First-principles data

PBEsol gives ordered AgGe₀.₅Sn₀.₅ (space group #123) a bulk modulus K of 87 GPa.
PET-OMAD-S (machine-learned potential) predicts that ordered Cs₀.₇₅K₀.₂₅H (space group #221) has a bulk modulus K of 13 GPa.
PBEsol predicts that Ga2Al2B3P7 (space group I-4m2) has a bulk modulus K of 111 GPa.
PET-OMat-S (machine-learned potential) predicts that MnFeZnAl3 (space group I4/mmm) (remark: doubtful: it relaxed to a cell whose proportions differ from the given one's by over 8%) has a bulk modulus K of 123 GPa.